First-principles data

bare wurtzite ZnO(10-10), ordered monolayer of the amine C6H7N (R-NH2 → RNH2*, R = phenyl), 3.98 molecules/nm², 2 per cell; rev-vdW-DF2; mean number of surface anchoring bonds 1 per molecule; avg. bond length, adsorbate N to substrate Zn 2.11 Å
bare Ta(110) surface, ordered monolayer of the thiol C6HF5S (R-SH → RS* + ½ H2, R = pentafluorophenyl), 4.35 molecules/nm², 2 per cell; rev-vdW-DF2; mean number of surface anchoring bonds 4 per molecule; avg. bond length, adsorbate S to substrate Ta 2.61 Å
uncoated GaN(10-10) substrate, ordered monolayer of the thiol C7H8S (R-SH → RS* + H*, R = benzyl, H* on a surface anion), 4.06 molecules/nm², 2 per cell; rev-vdW-DF2; mean number of surface anchoring bonds 1.5 per molecule; avg. bond length, adsorbate S to substrate Ga 2.42 Å
pristine (110) surface of rutile TiO2, ordered monolayer of the carboxylic acid C13H10O2 (R-COOH → RCOO* + H*, R = biphenyl-4-yl, H* on a surface anion), 2.61 molecules/nm², 1 per cell; rev-vdW-DF2 (remark: sensitive to the slab's thickness); mean number of surface anchoring bonds 2 per molecule; avg. bond length, adsorbate O to substrate Ti 2.08 Å
bare Co(0001) surface, ordered monolayer of the carboxylic acid C13H10O2 (R-COOH → RCOO* + ½ H2, R = biphenyl-4-yl), 4.76 molecules/nm², 2 per cell; rev-vdW-DF2; mean number of surface anchoring bonds 2 per molecule; avg. bond length, adsorbate O to substrate Co 1.96 Å